crystal & space group & case & theory & result \\
\hline
monoclinic Y$_7$Ga$_3$N$_2$ & P2/m & Al atom occupying a Ga lattice site (Al$_{Ga}$) (16-fold site), on 1 of 6 sublattice sites & HSE & electronic DOS in a window of about ±0.4 eV centered on the Fermi energy 0.316 states/eV per atom \\
Cd4HgSeTe4 & Cm & (010) surface, 9.1 Å film & TM & computed minimum direct band gap 1.341 eV \\